Calculated properties

Calculations on P42/nmc Hf₀.₅Zr₀.₅O₂ containing 6.25 cation% W and compensating cation vacancies on 3.12% of the cation sites (zero external stress, random alloy modelled by one Zr₁₅Hf₁₄W₂O₆₄ SQS) with HSE06 on r2SCAN+rVV10 geometries (remark: the same calculation in r2SCAN+rVV10 missed its lab check; the tetragonal cell is distorted, and is tetragonal only on average) yield an E − E_Pca2_1 of 8.3 meV per formula unit.

Calculations on antipolar orthorhombic (Pbca) HfO2 with Yb on 6.25% of the cation sites and compensating vacancies on 1.56% of the O sites (stress-free, one quasi-random Hf30Yb2O63 cell) with DFT-r2SCAN (remark: not checked against measurements) yield an E − E_Pca2_1 of -11.7 meV per formula unit.

With DFT-PBEsol, we obtain for the tetragonal P42/nmc phase of HfO₂ with Al (3.12% of cation sites) and Gd (3.12% of cation sites), charge-balanced by vacancies on 1.56% of the O sublattice (zero external stress, random alloy modelled by one Hf₃₀AlGdO₆₃ SQS) (remark: the same calculation in r2SCAN+rVV10 missed its lab check; the tetragonal cell is distorted, and is tetragonal only on average) an E − E_Pca2_1 of 18.9 meV per formula unit.

Calculations on (Y, F)-codoped HfO₂ in the antipolar Pbca structure (6.25% cation and 3.12% anion substitution, respectively) (zero external stress, random alloy modelled by one Hf₃₀Y₂O₆₂F₂ SQS) with HSE06 on r2SCAN+rVV10 geometries (remark: not checked against measurements) yield an E − E_Pca2_1 of -10.6 meV per formula unit.

Calculations on P21/c monoclinic HfO₂ with 12.5% La and 6.25% Ti cation-site substitution and 3.12% compensating O-site vacancies (zero external stress, random alloy modelled by one Hf₂₆La₄Ti₂O₆₂ SQS) with r2SCAN+rVV10 (remark: not checked against measurements; the polar phase is strongly distorted) yield an E − E_Pca2_1 of -2.3 meV per formula unit.

Calculations on monoclinic (P21/c) Hf0.5Zr0.5O2 with Gd on 12.5% of the cation sites and compensating vacancies on 3.12% of the O sites (stress-free, one quasi-random Hf14Zr14Gd4O62 cell) with DFT (LDA) (remark: not checked against measurements) yield an E − E_Pca2_1 of -12.6 meV per formula unit.

Calculations on tetragonal (P42/nmc) Hf0.5Zr0.5O2 with Sc on 6.25% of the cation sites and compensating vacancies on 1.56% of the O sites (stress-free, one quasi-random Hf15Zr15Sc2O63 cell) with DFT-PBEsol (remark: the same calculation in r2SCAN+rVV10 missed its lab check) yield an E − E_Pca2_1 of 32.1 meV per formula unit.

With HSE06 on r2SCAN+rVV10 geometries, we obtain for titanium-doped Hf₀.₅Zr₀.₅O₂, monoclinic P21/c polymorph, 9.38% cation-site doping (zero external stress, random alloy modelled by one Zr₁₅Hf₁₄Ti₃O₆₄ SQS) (remark: not checked against measurements) an E − E_Pca2_1 of -65.8 meV per formula unit.

Calculations on P42/nmc tetragonal Hf₀.₅Zr₀.₅O₂ containing 25% cerium on the metal sites (zero external stress, random alloy modelled by one Hf₁₂Zr₁₂Ce₈O₆₄ SQS) with r2SCAN+rVV10 (remark: this method missed its lab check) yield an E − E_Pca2_1 of 0.9 meV per formula unit.

With HSE06 on r2SCAN+rVV10 geometries, we obtain for tetragonal (P42/nmc) Hf0.5Zr0.5O2 (stress-free, one quasi-random Hf16Zr16O64 cell) (remark: the same calculation in r2SCAN+rVV10 missed its lab check) an E − E_Pca2_1 of 54.2 meV per formula unit.

Calculations on tetragonal (P42/nmc) HfO2 with Si on 3.12% of the cation sites and uncompensated vacancies on 1.56% of the O sites (stress-free, one quasi-random Hf31SiO63 cell) with r2SCAN+rVV10 (remark: this method missed its lab check) yield an E − E_Pca2_1 of 38.7 meV per formula unit.

Calculations on non-polar orthorhombic Hf₀.₅Zr₀.₅O₂ (space group Pbcn) co-doped with 6.25 cat.% Y and 6.25 cat.% Ta (zero external stress, random alloy modelled by one Hf₁₄Zr₁₄Y₂Ta₂O₆₄ SQS) with DFT-PBEsol (remark: not checked against measurements) yield an E − E_Pca2_1 of 77.4 meV per formula unit.

With r2SCAN+rVV10, we obtain for tetragonal (P42/nmc) HfO₂ with Zr on 50% of the cation sites, the dopants occupying adjacent cation planes in turn, normal to the b axis of the polar phase (Hf₁₆Zr₁₆O₆₄ cell at its equilibrium lattice parameters) (remark: this method missed its lab check) an E − E_Pca2_1 of 54.4 meV per formula unit.

With r2SCAN+rVV10, we obtain for antipolar orthorhombic ZrO₂ (space group Pbca) in which yttrium and titanium substitute for 12.5% and 6.25% of the cations, respectively, and 3.12% of the oxygen sites are left empty to compensate (zero external stress, random alloy modelled by one Zr₂₆Y₄Ti₂O₆₂ SQS) (remark: not checked against measurements; the polar phase is strongly distorted) an E − E_Pca2_1 of -2.5 meV per formula unit.

With r2SCAN+rVV10, we obtain for antipolar orthorhombic (Pbca) Hf₀.₅Zr₀.₅O₂ doped with 9.38 cat.% Zn, charge-compensated by oxygen vacancies on 4.69% of the O sites (zero external stress, random alloy modelled by one Zr₁₅Hf₁₄Zn₃O₆₁ SQS) (remark: not checked against measurements) an E − E_Pca2_1 of -9.2 meV per formula unit.

Calculations on Hf₀.₅Zr₀.₅O₂ with the monoclinic P21/c structure and dual cation substitution by Ga (3.12%) and Ta (3.12%) (zero external stress, random alloy modelled by one Hf₁₅Zr₁₅GaTaO₆₄ SQS) with DFT-PBEsol (remark: not checked against measurements) yield an E − E_Pca2_1 of -55.7 meV per formula unit.

With DFT-PBEsol, we obtain for P21/c monoclinic ZrO₂ with 6.25% Y and 3.12% Si cation-site substitution and 1.56% compensating O-site vacancies (zero external stress, random alloy modelled by one Zr₂₉Y₂SiO₆₃ SQS) (remark: not checked against measurements) an E − E_Pca2_1 of -38.7 meV per formula unit.

With r2SCAN+rVV10, we obtain for B-substituted m-phase HfO₂ (P21/c) with a B cation fraction of 6.25% and a compensating O-vacancy fraction of 1.56% (zero external stress, random alloy modelled by one Hf₃₀B₂O₆₃ SQS) (remark: not checked against measurements) an E − E_Pca2_1 of -43.8 meV per formula unit.

Calculations on germanium-substituted tetragonal ZrO₂ (P42/nmc) with a cation doping level of 12.5% and sequential dopant filling of adjacent cation layers parallel to (100) of the ferroelectric phase (Zr₂₈Ge₄O₆₄ cell at its equilibrium lattice parameters) with DFT-r2SCAN (remark: the same calculation in r2SCAN+rVV10 missed its lab check) yield an E − E_Pca2_1 of 11.1 meV per formula unit.

Calculations on monoclinic (P21/c) ZrO₂ with Y on 3.12% of cation sites and F on 1.56% of anion sites (zero external stress, random alloy modelled by one Zr₃₁YO₆₃F SQS) with DFT-r2SCAN (remark: not checked against measurements) yield an E − E_Pca2_1 of -46.8 meV per formula unit.

With DFT-r2SCAN, we obtain for antipolar orthorhombic Pbca ZrO₂ with an uncompensated oxygen-vacancy concentration of 4.69% of O sites (Zr₃₂O₆₁ cell at its equilibrium lattice parameters) (remark: not checked against measurements) an E − E_Pca2_1 of -14.3 meV per formula unit.

With DFT (LDA), we obtain for tetragonal (P42/nmc) ZrO2 with Sc on 3.12% of the cation sites and Ta on 3.12% of the cation sites (stress-free, one quasi-random Zr30ScTaO64 cell) (remark: the same calculation in r2SCAN+rVV10 missed its lab check) an E − E_Pca2_1 of 14.4 meV per formula unit.

Calculations on monoclinic (P21/c) ZrO2 with Mn on 9.38% of the cation sites and compensating vacancies on 4.69% of the O sites (stress-free, one quasi-random Zr29Mn3O61 cell) with r2SCAN+rVV10 (remark: not checked against measurements; a more distorted form of the stress-free polar phase is lower) yield an E − E_Pca2_1 of -22.6 meV per formula unit.

Calculations on antipolar orthorhombic (Pbca) HfO2 with Te on 6.25% of the cation sites (stress-free, one quasi-random Hf30Te2O64 cell) with DFT (LDA) (remark: not checked against measurements) yield an E − E_Pca2_1 of -10.3 meV per formula unit.

Calculations on t-phase ZrO₂ (space group P42/nmc) with 12.5 cation% Sc and 12.5 cation% Ta (zero external stress, random alloy modelled by one Zr₂₄Sc₄Ta₄O₆₄ SQS) with DFT-PBEsol (remark: the same calculation in r2SCAN+rVV10 missed its lab check) yield an E − E_Pca2_1 of 34.9 meV per formula unit.

With DFT-PBEsol, we obtain for t-phase ZrO₂ (space group P42/nmc) with 3.12 cation% Lu and 3.12 cation% Ta (zero external stress, random alloy modelled by one Zr₃₀LuTaO₆₄ SQS) (remark: the same calculation in r2SCAN+rVV10 missed its lab check) an E − E_Pca2_1 of 26.3 meV per formula unit.

Calculations on Sr-substituted m-phase Hf₀.₅Zr₀.₅O₂ (P21/c) with a Sr cation fraction of 6.25% and a compensating O-vacancy fraction of 3.12% (zero external stress, random alloy modelled by one Hf₁₅Zr₁₅Sr₂O₆₂ SQS) with DFT (LDA) (remark: not checked against measurements) yield an E − E_Pca2_1 of -18.1 meV per formula unit.

With HSE06 on r2SCAN+rVV10 geometries, we obtain for P21/c monoclinic ZrO₂ with 12.5% Y and 6.25% Ce cation-site substitution and 3.12% compensating O-site vacancies (zero external stress, random alloy modelled by one Zr₂₆Y₄Ce₂O₆₂ SQS) (remark: not checked against measurements; the polar phase is strongly distorted) an E − E_Pca2_1 of -25.7 meV per formula unit.

With HSE06 on r2SCAN+rVV10 geometries, we obtain for tellurium-doped ZrO₂, monoclinic P21/c polymorph, 12.5% cation-site doping (zero external stress, random alloy modelled by one Zr₂₈Te₄O₆₄ SQS) (remark: not checked against measurements) an E − E_Pca2_1 of -66.4 meV per formula unit.

Calculations on tetragonal (P42/nmc) HfO₂ doped with Si on 3.12% of the cation sites, plus uncompensated vacancies on 3.12% of the O sites (zero external stress, random alloy modelled by one Hf₃₁SiO₆₂ SQS) with HSE06 on r2SCAN+rVV10 geometries (remark: the same calculation in r2SCAN+rVV10 missed its lab check) yield an E − E_Pca2_1 of 30.1 meV per formula unit.

Calculations on V/N co-substituted tetragonal Hf₀.₅Zr₀.₅O₂ of space group P42/nmc, with V on 12.5% of cation sites and N on 6.25% of anion sites (zero external stress, random alloy modelled by one Hf₁₄Zr₁₄V₄O₆₀N₄ SQS) with DFT-r2SCAN (remark: the same calculation in r2SCAN+rVV10 missed its lab check; the tetragonal cell is distorted, and is tetragonal only on average) yield an E − E_Pca2_1 of 4.8 meV per formula unit.

With DFT (LDA), we obtain for non-polar orthorhombic Hf₀.₅Zr₀.₅O₂ (space group Pbcn) co-doped with 6.25 cat.% In and 6.25 cat.% Ta (zero external stress, random alloy modelled by one Hf₁₄Zr₁₄In₂Ta₂O₆₄ SQS) (remark: not checked against measurements) an E − E_Pca2_1 of 121.4 meV per formula unit.